Computed values

## Zr4N (Cmce), interstitial Ni
r2SCAN results
binding energy of one added Ni atom: -0.73 eV
volume that one added Ni atom takes up: 14.2 Å³
change of the cell's net moment with one Ni atom added: 0.00 μB

## InSiTe3 (R-3)
HSE06+D3 results
net magnetic moment: 0.00 μB per atom

## Mg7Sn3O2 (Cmmm)
r2SCAN results
formation energy: -0.91 eV per atom

## tetragonal Cu₂CdO₄ (#88)
r2SCAN results
density-of-states mass of the electrons: 3.21 mₑ
density-of-states mass of the holes: 3.51 mₑ
electrons' least distance to the next band, among the states near their edge: 0.82 eV
electron mass in the lightest direction: 1.52 mₑ
electron mass in the heaviest direction: 5.36 mₑ
distance from the electrons' edge to the other spin's: 0.00 eV

## triclinic Y₅ZrNbO₁₂ (#1)
r2SCAN results
shear modulus: 75 GPa
Young's modulus: 195 GPa

## WC-type HfS, (101̄2) surface
r2SCAN results
surface energy: 1.74 J/m²

## orthorhombic ordered TiGe₀.₂₅Si₁.₇₅ (#24)
r2SCAN results
formation energy: -0.50 eV per atom

## Heusler ScCu₂Ga
r2SCAN results
density: 6.97 g/cm³
energy above competing phases: 21 meV/atom
cohesive energy: 4.06 eV/atom
states at Fermi level: 0.32 per eV per atom

## orthorhombic ordered In₀.₅Ga₀.₅N (#33)
r2SCAN+rVV10 results
formation energy: -0.42 eV per atom

## Al2BiSb (I-42d)
DD-r2SCANH with spin-orbit coupling results
excess of the least direct gap over the band gap by DD-r2SCANH: 0.00 eV

## Sb2SiSe4 (R3m)
vdW-DF-cx results
net magnetic moment: 0.00 μB per atom

## orthorhombic Zr₂AlSi₂ (#71)
r2SCAN results
net magnetic moment: 0.00 μB per atom